scalar-relativistic ωB97M-V gives a single gas-phase pair of neutral Mg and Pt atoms (lowest-lying state found, measured from the free-atom dissociation limit) (remark: not checked against measurements) an interaction energy (0.6 Å apart) of 762.3 eV, an interaction energy (0.7 Å apart) of 449.6 eV and an interaction energy (0.8 Å apart) of 276.2 eV.

scalar-relativistic ωB97M-V predicts that a single gas-phase pair of neutral Ge and Ba atoms (lowest-lying state found, measured from the free-atom dissociation limit) (remark: not checked against measurements) has an interaction energy (0.7 Å apart) of 849.1 eV, an interaction energy (0.8 Å apart) of 513.2 eV, an interaction energy (0.9 Å apart) of 317.5 eV, an interaction energy (1 Å apart) of 204.8 eV, an interaction energy (1.1 Å apart) of 136.6 eV and an interaction energy (1.2 Å apart) of 92.80 eV.

scalar-relativistic PBE0 predicts that a single gas-phase pair of neutral Sn and Re atoms (lowest-lying state found, measured from the free-atom dissociation limit) (remark: not checked against measurements) has an interaction energy (0.9 Å apart) of 454.5 eV and an interaction energy (1 Å apart) of 287.1 eV.

scalar-relativistic MP2 predicts that an isolated pair of neutral S and Ca atoms (lowest electronic state found, relative to the separate atoms) (remark: not checked against measurements) has an interaction energy (1.8 Å apart) of 0.326 eV and an interaction energy (2 Å apart) of -2.275 eV.

scalar-relativistic MP2 gives a single gas-phase pair of neutral Ne and Xe atoms (lowest-lying state found, measured from the free-atom dissociation limit) (remark: the same calculation in r2SCAN missed its lab check on noble gases' repulsion below 80 eV) an interaction energy (1.2 Å apart) of 42.34 eV, an interaction energy (1.3 Å apart) of 29.73 eV, an interaction energy (1.4 Å apart) of 21.51 eV, an interaction energy (1.5 Å apart) of 15.86 eV, an interaction energy (1.6 Å apart) of 11.75 eV and an interaction energy (1.8 Å apart) of 6.367 eV.

scalar-relativistic CCSD(T) predicts that an isolated pair of neutral F and Mn atoms (lowest electronic state found, relative to the separate atoms) (remark: not checked against measurements) has an interaction energy (0.4 Å apart) of 933.5 eV, an interaction energy (0.45 Å apart) of 653.4 eV, an interaction energy (0.5 Å apart) of 460.7 eV, an interaction energy (0.6 Å apart) of 240.0 eV, an interaction energy (0.7 Å apart) of 134.0 eV and an interaction energy (0.8 Å apart) of 79.75 eV.

scalar-relativistic LDA predicts that a single gas-phase pair of neutral Ar and Br atoms (lowest-lying state found, measured from the free-atom dissociation limit) (remark: not checked against measurements) has an interaction energy (0.5 Å apart) of 1206.8 eV, an interaction energy (0.6 Å apart) of 676.2 eV, an interaction energy (0.7 Å apart) of 415.9 eV, an interaction energy (0.8 Å apart) of 271.8 eV, an interaction energy (0.9 Å apart) of 181.7 eV and an interaction energy (1 Å apart) of 121.4 eV.

scalar-relativistic Hartree-Fock gives a single gas-phase pair of neutral He and Al atoms (lowest-lying state found, measured from the free-atom dissociation limit) (remark: not checked against measurements) an interaction energy (2 Å apart) of 0.573 eV, an interaction energy (2.2 Å apart) of 0.356 eV, an interaction energy (2.4 Å apart) of 0.216 eV, an interaction energy (2.6 Å apart) of 0.128 eV and an interaction energy (2.8 Å apart) of 0.074 eV.

scalar-relativistic Hartree-Fock gives a single gas-phase pair of neutral F and Sr atoms (lowest-lying state found, measured from the free-atom dissociation limit) (remark: not checked against measurements) an interaction energy (0.45 Å apart) of 966.5 eV, an interaction energy (0.5 Å apart) of 723.5 eV, an interaction energy (0.6 Å apart) of 422.8 eV, an interaction energy (0.7 Å apart) of 246.9 eV, an interaction energy (0.8 Å apart) of 143.6 eV and an interaction energy (0.9 Å apart) of 85.08 eV.

scalar-relativistic MP2 predicts that an isolated pair of neutral Cd and Xe atoms (lowest electronic state found, relative to the separate atoms) (remark: not checked against measurements) has an interaction energy (2.6 Å apart) of 1.243 eV, an interaction energy (2.8 Å apart) of 0.684 eV, an interaction energy (3 Å apart) of 0.359 eV, an interaction energy (3.25 Å apart) of 0.138 eV, an interaction energy (3.5 Å apart) of 0.031 eV and an interaction energy (3.75 Å apart) of -0.016 eV.

scalar-relativistic LDA predicts that a single gas-phase pair of neutral O and P atoms (lowest-lying state found, measured from the free-atom dissociation limit) (remark: not checked against measurements) has an interaction energy (0.8 Å apart) of 65.66 eV, an interaction energy (0.9 Å apart) of 32.20 eV, an interaction energy (1 Å apart) of 12.91 eV, an interaction energy (1.1 Å apart) of 2.136 eV, an interaction energy (1.2 Å apart) of -3.632 eV and an interaction energy (1.3 Å apart) of -6.481 eV.

scalar-relativistic LDA predicts that an isolated pair of neutral Ne and Ir atoms (lowest electronic state found, relative to the separate atoms) (remark: not checked against measurements; lacks spin-orbit coupling, which matters here) has an interaction energy (1.5 Å apart) of 6.783 eV, an interaction energy (1.6 Å apart) of 3.986 eV, an interaction energy (1.8 Å apart) of 1.523 eV, an interaction energy (2 Å apart) of 0.736 eV, an interaction energy (2.2 Å apart) of 0.227 eV and an interaction energy (2.4 Å apart) of 0.032 eV.

scalar-relativistic r²SCAN predicts that a single gas-phase pair of neutral Ne and La atoms (lowest-lying state found, measured from the free-atom dissociation limit) (remark: not checked against measurements; r2SCAN's free La atom has a configuration that isn't the lowest in CCSD(T)) has an interaction energy (0.9 Å apart) of 138.5 eV, an interaction energy (1 Å apart) of 87.35 eV, an interaction energy (1.1 Å apart) of 57.23 eV, an interaction energy (1.2 Å apart) of 38.87 eV, an interaction energy (1.3 Å apart) of 27.04 eV and an interaction energy (1.4 Å apart) of 18.97 eV.

scalar-relativistic PBE0 predicts that a single gas-phase pair of neutral Ar and Sb atoms (lowest-lying state found, measured from the free-atom dissociation limit) (remark: not checked against measurements) has an interaction energy (0.6 Å apart) of 975.5 eV, an interaction energy (0.7 Å apart) of 580.8 eV, an interaction energy (0.8 Å apart) of 361.6 eV, an interaction energy (0.9 Å apart) of 237.0 eV, an interaction energy (1 Å apart) of 160.7 eV and an interaction energy (1.1 Å apart) of 111.1 eV.

scalar-relativistic r²SCAN predicts that a single gas-phase pair of neutral B and Kr atoms (lowest-lying state found, measured from the free-atom dissociation limit) (remark: not checked against measurements) has an interaction energy (0.125 Å apart) of 8572.3 eV, an interaction energy (0.15 Å apart) of 6185.7 eV, an interaction energy (0.2 Å apart) of 3552.0 eV, an interaction energy (0.25 Å apart) of 2268.0 eV, an interaction energy (0.3 Å apart) of 1561.1 eV and an interaction energy (0.35 Å apart) of 1104.3 eV.

scalar-relativistic CCSD(T) gives a single gas-phase pair of neutral Cr and Sn atoms (lowest-lying state found, measured from the free-atom dissociation limit) (remark: not checked against measurements) an interaction energy (2.4 Å apart) of -1.031 eV.

scalar-relativistic PBE0 predicts that a single gas-phase pair of neutral B and Ar atoms (lowest-lying state found, measured from the free-atom dissociation limit) (remark: not checked against measurements) has an interaction energy (0.07 Å apart) of 11572.3 eV, an interaction energy (0.1 Å apart) of 6862.8 eV, an interaction energy (0.125 Å apart) of 4836.9 eV, an interaction energy (0.15 Å apart) of 3592.7 eV, an interaction energy (0.2 Å apart) of 2189.2 eV and an interaction energy (0.25 Å apart) of 1428.0 eV.

scalar-relativistic ωB97M-V predicts that an isolated pair of neutral Cs and Tl atoms (lowest electronic state found, relative to the separate atoms) (remark: not checked against measurements) has an interaction energy (0.9 Å apart) of 603.0 eV, an interaction energy (1 Å apart) of 384.0 eV and an interaction energy (1.1 Å apart) of 248.4 eV.

scalar-relativistic LDA gives an isolated pair of neutral Ca and Pd atoms (lowest electronic state found, relative to the separate atoms) (remark: not checked against measurements) an interaction energy (0.6 Å apart) of 922.0 eV, an interaction energy (0.7 Å apart) of 531.2 eV, an interaction energy (0.8 Å apart) of 306.2 eV, an interaction energy (0.9 Å apart) of 181.9 eV, an interaction energy (1 Å apart) of 111.2 eV and an interaction energy (1.1 Å apart) of 68.77 eV.

scalar-relativistic r²SCAN predicts that a single gas-phase pair of neutral Cs and La atoms (lowest-lying state found, measured from the free-atom dissociation limit) (remark: not checked against measurements; r2SCAN's free La atom has a configuration that isn't the lowest in CCSD(T)) has an interaction energy (3.25 Å apart) of -0.495 eV.

scalar-relativistic PBE0 predicts that a single gas-phase pair of neutral Ge and W atoms (lowest-lying state found, measured from the free-atom dissociation limit) (remark: not checked against measurements; lacks spin-orbit coupling, which matters here) has an interaction energy (1.6 Å apart) of 10.14 eV, an interaction energy (1.8 Å apart) of 2.172 eV, an interaction energy (2 Å apart) of -0.955 eV and an interaction energy (2.2 Å apart) of -2.214 eV.

scalar-relativistic ωB97M-V gives a single gas-phase pair of neutral Na and Tc atoms (lowest-lying state found, measured from the free-atom dissociation limit) (remark: not checked against measurements) an interaction energy (1.1 Å apart) of 55.26 eV, an interaction energy (1.2 Å apart) of 36.86 eV, an interaction energy (1.3 Å apart) of 24.30 eV, an interaction energy (1.4 Å apart) of 15.87 eV, an interaction energy (1.5 Å apart) of 10.56 eV and an interaction energy (1.6 Å apart) of 7.221 eV.

scalar-relativistic PBE0 gives a single gas-phase pair of neutral K and Cr atoms (lowest-lying state found, measured from the free-atom dissociation limit) (remark: not checked against measurements) an interaction energy (0.2 Å apart) of 8737.7 eV, an interaction energy (0.25 Å apart) of 5494.7 eV, an interaction energy (0.3 Å apart) of 3601.5 eV, an interaction energy (0.35 Å apart) of 2440.0 eV, an interaction energy (0.4 Å apart) of 1699.0 eV and an interaction energy (0.45 Å apart) of 1222.5 eV.

scalar-relativistic LDA predicts that the isolated neutral He–He diatomic system (lowest-lying state found, measured from the free-atom dissociation limit) (remark: the same calculation in r2SCAN missed its lab check on noble gases' repulsion below 80 eV) has an interaction energy (0.05 Å apart) of 925.2 eV, an interaction energy (0.07 Å apart) of 604.6 eV, an interaction energy (0.1 Å apart) of 371.6 eV, an interaction energy (0.125 Å apart) of 268.1 eV, an interaction energy (0.15 Å apart) of 202.7 eV and an interaction energy (0.2 Å apart) of 127.8 eV.